First-principles data

We ran r2SCAN+rVV10 on tetragonal W₃Ag₂Ni (space group P4/mmm, tetragonal) (keeping the W₃Ir₂Ni lattice) and found that its electronic DOS in a window of about ±0.2 eV centered on the Fermi energy is 0.938 states/eV per atom.
We ran r2SCAN meta-GGA on tetragonal VPt₂Ge (space group I4/mmm, tetragonal) (remark: not the ground state; doubtful: it includes the strain energy of another functional's geometry) and found that its ΔHf is -0.39 eV/atom.
When C2N2Te4 (space group P21/c) is calculated with PET-MAD-S 1.6+D3(BJ) (machine-learned potential) (remark: without LO-TO splitting), the highest phonon wavenumber at q = 0 (without LO–TO splitting) is 2167 cm⁻¹.
We ran DFT (PBEsol) on orthorhombic Ba₃Al₂Ge₂ (space group Immm, orthorhombic) and found that its lowest optical phonon frequency at Γ (imaginary shown as negative) is 49.62 cm⁻¹.
We ran HSE06 hybrid DFT on L12 Fe₃Ga (space group Pm3̄m, cubic) (up-up-down spin configuration) (remark: doubtful) and found that its energy relative to the FM-initialized state is 378.3 meV per Fe atom.
We ran r2SCAN meta-GGA on orthorhombic AgCu₂PTe₄ (space group Ama2, orthorhombic) and found that its ρ_calc is 5.983 g cm⁻³, its average distance from each atom to its closest neighbor is 2.570 Å, its lattice parameter a is 9.356 Å, its lattice constant b is 8.336 Å and its c-axis lattice parameter is 11.05 Å.
We ran MEAM (force field) on Mn2Ni3 (space group R-3m) (-3.6% biaxial strain in the (10-10) plane, other dimensions held) and found that its strain-induced change in total energy is 38.95 meV per atom and its mean in-plane normal stress in the tension-positive convention is -16.59 GPa.
When trigonal Cs₂LiRhF₆ (space group P3̄m1, trigonal) is calculated with PBE0-1/3, the atomic volume is 17.6 Å³/atom.
We ran DFT-LDA on monoclinic Pd₂CrTe₄ (space group C2/m, monoclinic) (90° spin spiral) and found that its largest atomic spin magnetic moment is 2.201 μB and its total energy with respect to the solution started from parallel spins is 17.01 meV per Cr atom.
When Ba2PtAl (space group R3m) is calculated with HISS, the atomic volume is 39.0 Å³/atom.
We ran DFT (PBEsol) on tetragonal AmOCl (space group P4/nmm, tetragonal) (+1.5% uniaxial deformation along [110]) and found that its largest atomic spin magnetic moment is 5.341 μB, its strain-induced change in total energy is 0.873 meV per atom and its axial stress under uniaxial loading (tensile positive) is 1.453 GPa.
When hexagonal VNi₆Ge₆ (space group P6/mmm, hexagonal) is calculated with r2SCAN meta-GGA, the compression modulus is 163 GPa.